Au4Pd2Ca (space group I4/mmm, No. 139)
functional: DFT (r2SCAN)
length of lattice vector a: 6.927 Å
length of lattice vector c: 5.405 Å

Ir2BaAs2 (space group I4/mmm, No. 139), (100) slab, 6.1 Å slab
functional: optB88-vdW
density of states within about 0.2 eV of the Fermi energy: 0.513 states/eV per atom